Computed values

With DFT (r2SCAN), we obtain for strontium disilicide in P6/mmm, hexagonal a density of 3.50 g/cm³, an energy above competing phases of 65 meV/atom, a cohesive energy of 4.07 eV/atom and a states at Fermi level of 0.58 per eV per atom. As measured, SrSi2 (phase not stated) has a density of 3.35 g/cm³ (cubic).

With r²SCAN+rVV10, we obtain for PmSe in P6₃/mmc, hexagonal a density of 7.09 g/cm³, an energy above competing phases of 96 meV/atom and a states at Fermi level of 0.55 per eV per atom.

With DFT (r2SCAN), we obtain for Ta3C2 in R-3m a density of 14.81 g/cm³, an energy above competing phases of 3 meV/atom, a cohesive energy of 8.53 eV/atom and a states at Fermi level of 0.24 per eV per atom.

Calculations on D019 trititanium aluminide with DFT (r2SCAN) yield a density of 4.28 g/cm³, an energy above competing phases of -41 meV/atom, a cohesive energy of 4.71 eV/atom and a states at Fermi level of 0.53 per eV per atom. Experiment gives Ti3Al (P63/mmc) a density of 4.2 g/cm³.

With DFT (r2SCAN), we obtain for KInSe₂ in I4̄2d, tetragonal a density of 3.96 g/cm³, an energy above competing phases of 36 meV/atom and a cohesive energy of 3.15 eV/atom.

With DFT (r2SCAN), we obtain for orthorhombic neodymium sesquisulfide a density of 5.35 g/cm³ and an energy above competing phases of -54 meV/atom. In experiments on Nd2S3 (Pnma), the density is 5.5 g/cm³ (orthorhombic).

Calculations on CuNiV₄O₁₂ in P1̄, triclinic with r²SCAN+U yield a density of 4.31 g/cm³ and an energy above competing phases of 9 meV/atom.

With DFT (r2SCAN), we obtain for ZrFe3 in P63/mmc a density of 7.51 g/cm³, an energy above competing phases of 24 meV/atom, a cohesive energy of 5.05 eV/atom and a states at Fermi level of 0.50 per eV per atom.

With DFT (r2SCAN), we obtain for ZnGa₂SiAs₄ in I4̄2m, tetragonal a density of 5.00 g/cm³, an energy above competing phases of 1 meV/atom and a cohesive energy of 3.28 eV/atom.

Calculations on double perovskite La₂MgGeO₆ with DFT (r2SCAN) yield a density of 6.66 g/cm³, an energy above competing phases of -22 meV/atom and a cohesive energy of 6.17 eV/atom.

With r²SCAN+rVV10, we obtain for Nb₃S₂ in Pnma, orthorhombic a density of 7.25 g/cm³, an energy above competing phases of 78 meV/atom, a cohesive energy of 6.17 eV/atom and a states at Fermi level of 0.43 per eV per atom.

With DFT (r2SCAN), we obtain for AgZn₂GaS₄ in I4̄2m, tetragonal a density of 4.42 g/cm³, an energy above competing phases of 10 meV/atom and a cohesive energy of 3.34 eV/atom.

Calculations on Ca₂Al₃ in Fdd2, orthorhombic with DFT (r2SCAN) yield a density of 2.19 g/cm³, an energy above competing phases of 55 meV/atom, a cohesive energy of 3.28 eV/atom and a states at Fermi level of 0.46 per eV per atom.

With r²SCAN+rVV10, we obtain for Cd₂InBi₅ in Cm, monoclinic a density of 9.72 g/cm³, an energy above competing phases of 105 meV/atom, a cohesive energy of 2.16 eV/atom and a states at Fermi level of 0.40 per eV per atom.

Calculations on Ti3AlC2 in P63/mmc with rev-vdW-DF2 yield a density of 4.27 g/cm³, an energy above competing phases of -9 meV/atom and a states at Fermi level of 0.30 per eV per atom. When it is measured, the density is 4.25 g/cm³ (hexagonal MAX phase, theoretical density).

Calculations on Ca₃Ni₂Sn₇ in Cmmm, orthorhombic with r²SCAN+rVV10 yield a density of 6.22 g/cm³, an energy above competing phases of 25 meV/atom, a cohesive energy of 3.87 eV/atom and a states at Fermi level of 0.47 per eV per atom.

With DFT (r2SCAN), we obtain for Au2InGe in Pmmn a density of 11.64 g/cm³, an energy above competing phases of 44 meV/atom, a cohesive energy of 3.38 eV/atom and a states at Fermi level of 0.29 per eV per atom.

With DFT (r2SCAN), we obtain for LiMgIn in Cmcm, orthorhombic a density of 3.90 g/cm³, an energy above competing phases of 38 meV/atom, a cohesive energy of 2.13 eV/atom and a states at Fermi level of 0.33 per eV per atom.

Calculations on BaNd₂CuO₅ in P4/mbm, tetragonal with DFT (r2SCAN) yield a density of 7.19 g/cm³ and an energy above competing phases of -25 meV/atom.

With DFT (r2SCAN), we obtain for AuGa in Pnma, orthorhombic a density of 12.48 g/cm³, an energy above competing phases of -19 meV/atom, a cohesive energy of 3.35 eV/atom and a states at Fermi level of 0.24 per eV per atom.

With r²SCAN+rVV10, we obtain for ZnNb2SbTe3 in Pm a density of 7.19 g/cm³, an energy above competing phases of 110 meV/atom, a cohesive energy of 4.04 eV/atom and a states at Fermi level of 0.33 per eV per atom.

With r²SCAN+rVV10, we obtain for Nb₂O₂(Se₂O₅)(SeO₃)₂ in P1, triclinic a density of 4.42 g/cm³, an energy above competing phases of -14 meV/atom and a cohesive energy of 4.80 eV/atom.

With r²SCAN+rVV10, we obtain for weberite-type Y₃TaO₇ in C222₁, orthorhombic a density of 6.42 g/cm³, an energy above competing phases of -14 meV/atom and a cohesive energy of 7.53 eV/atom.

Calculations on LiNiNbO₄ in P4₃22, tetragonal with r²SCAN+U yield a density of 4.87 g/cm³ and an energy above competing phases of 45 meV/atom.